First-principles data

Q: What does rev-vdW-DF2 give for the band of the bend of CH bonded to two C and Ru (mixed with the C-C stretch of CH bonded to two C and Ru; the 3rd highest in wavenumber of 5 such; 2 modes per cell) at the reacting site before the step O-Ru(C5H5)* + HCOOH → O-Ru(O2CH)* + CpH (earlier: RuCp2 binds at O-H and loses Cp as CpH) on α-cristobalite SiO2(101) with 4.9 single silanols per nm² (1.6 nm² cell) (remark: not checked against measurements)?
A: The infrared intensity (per cell, field normal to the surface) is 1.6 km/mol.

Task: estimate the rev-vdW-DF2 result for the band of the Ge-H stretch of GeH bonded to three Si (2 modes per cell) at the reacting site before the step H* + H* → H2(g) (at two top atoms that face each other across a trough (Ge-H and Ge-H)) on hydrogen-covered silicon (110) (in-plane cell area of 1.3 nm²) (remark: not checked against measurements).
Answer: infrared intensity (per cell, field normal to the surface) 30 km/mol